Computed values

Q: What does transition-state theory on r2SCAN+rVV10 (no better than guessing on published processes) give for the initial uptake of MoO2Cl2 after the inhibitor (dimethylamino)trimethylsilane (100 Pa; a layer with a one-molecule gap in each cell wherever it stays) on pristine Mo(110) against AlN(0001) whose top-layer Al atoms carry NH2 (75%) or NH3 (25%) (precursor supplied at 10 Pa) (remark: this method missed its lab check on sticking probabilities; first steps on ideal surfaces, not a film's selectivity; the limits are for a further step that takes 1 s or no time; this approach missed its lab check on selectivity; uptake on AlN is rough; uptake on Mo(110) may be too high)?
A: The lower limit of log_10[R_uptake(Mo(110))/R_uptake(AlN)] at 250 °C is 2.1, the lower limit of log_10[R_uptake(Mo(110))/R_uptake(AlN)] at 400 °C is 2.9, the lower limit of log_10[R_uptake(Mo(110))/R_uptake(AlN)] at 550 °C is 3.4, the upper estimate of log10 of the uptake rate on Mo(110) relative to AlN at 250 °C is 5.4, the upper estimate of log10 of the uptake rate on Mo(110) relative to AlN at 400 °C is 5.5 and the upper estimate of log10 of the uptake rate on Mo(110) relative to AlN at 550 °C is 5.5.